Calculated properties

Task: estimate the PET-MAD-S 1.6 (machine-learned potential) result for the Bi_W defect in WGe2 (tungsten digermanide) in I4/mmm (1 out of 9).
Answer: substitution energy 4.48 eV

Task: estimate the PET-OMAD-S (machine-learned potential) result for the Ta_Hf defect (site 1 of 2) in Hf4ZnC2Sb in P-6m2 (1 out of 16).
Answer: substitution energy 0.78 eV

Task: estimate the PET-OMat-S (machine-learned potential) result for the Ga_Ni defect in L12 Ni3Fe in Pm-3m (1 out of 24).
Answer: substitution energy -0.37 eV

Q: What does DFT-PBEsol give for V substituting for Nb in K2NbSnO6 in Fm-3m (1 in 4)?
A: The substitution energy is 2.15 eV.

Q: What does PET-OMat-S (machine-learned potential) give for the Fe_Si defect in Mn5Si3-type Zr5Si3 in P6_3/mcm (1 out of 12)?
A: The substitution energy is 2.63 eV.

Q: What does DFT-PBEsol give for the Cl_O defect in Ca3ZnO in R-3m (1 out of 7)?
A: The substitution energy is 3.48 eV.

Task: estimate the DFT-HSE06 result for P substituting for Te in Sc2Pd9Te in P4/mmm (1 in 4) (remark: doubtful: it includes the strain energy of another functional's geometry).
Answer: substitution energy -0.37 eV

Task: estimate the optB86b-vdW result for Pb substituting for Ga (site 1 of 3) in In3Ga3Al2Sb8 in Cm (1 in 9) (remark: doubtful: it includes the strain energy of another functional's geometry).
Answer: substitution energy 0.81 eV

Task: estimate the PET-MAD-S 1.6 (machine-learned potential) result for the Zr_Sc defect (site 2 of 3) in Sc5Si6 in P2/m (1 out of 20).
Answer: substitution energy -0.26 eV

Task: estimate the PET-MAD-S 1.6 (machine-learned potential) result for Cd substituting for Al in Sc3Pt2Al in C2/m (1 in 6).
Answer: substitution energy 0.56 eV

Q: What does DFT (LDA) give for Ir substituting for Pt (next to 5 Al and 7 Pt) in Pt5Al3 in Pbam (1 in 20) (remark: doubtful: it includes the strain energy of another functional's geometry)?
A: The substitution energy is 0.37 eV.

Q: What does r2SCAN+SOC give for the Te_Se defect in Pb2Cd2S3Se in R-3m (1 out of 4) (remark: doubtful: it includes the strain energy of another functional's geometry)?
A: The substitution energy is 0.69 eV.

Q: What does SevenNet-0 (machine-learned potential) give for the Au_Cd defect (site 1 of 4) in Mg3Cd4S6Se in Cm (1 out of 8)?
A: The substitution energy is 1.43 eV.

Task: estimate the r2SCAN+rVV10 result for the Co_Ni defect in Ti4Pt3NiGe4 in R3m (1 out of 4).
Answer: substitution energy 0.59 eV

Task: estimate the DFT-r2SCAN result for the Mo_Nb defect in FeNbGe2 in P4/nmm (1 out of 8).
Answer: substitution energy 1.13 eV

Task: estimate the SevenNet-l3i5 (machine-learned potential) result for the In_Zn defect in Mg3Y3AgCuZn in P3 (1 out of 6).
Answer: substitution energy -0.27 eV

Q: What does HSE06+D3(BJ) give for Mo substituting for W (next to 6 S) in NbW3S6Se2 in Imm2 (1 in 6) (remark: doubtful: it includes the strain energy of another functional's geometry)?
A: The substitution energy is -0.17 eV.

Q: What does DFT-HSE06 give for the N_C defect (next to 3 Ta and 3 V) in TiTa2VC3 in R3m (1 out of 12)?
A: The substitution energy is -1.00 eV.

Q: What does MACE-MPA-0+D3(BJ) (machine-learned potential) give for the Te_I defect in Sr2OI2 in Ibam (1 out of 12)?
A: The substitution energy is 1.37 eV.

Task: estimate the BEEF-vdW result for the Se_S defect (site 3 of 4) in LiMoS2 in P-1 (1 out of 24) (remark: doubtful: it includes the strain energy of another functional's geometry).
Answer: substitution energy 0.62 eV

Q: What does DFT-PBEsol give for the Sr_K defect in KNaLi2S2 in P4mm (1 out of 4)?
A: The substitution energy is 0.40 eV.

Q: What does DFT-PBEsol give for the S_Br defect in Cs2MoBr6 in Fm-3m (1 out of 24)?
A: The substitution energy is 0.70 eV.

Task: estimate the DFT-HSE06 result for the Sc_La defect in LaPd4Al in Cmmm (1 out of 6).
Answer: substitution energy 1.06 eV

Q: What does DFT-PBEsol give for the Ni_Fe defect in Ta4FeP in P4/mcc (1 out of 4)?
A: The substitution energy is -0.37 eV.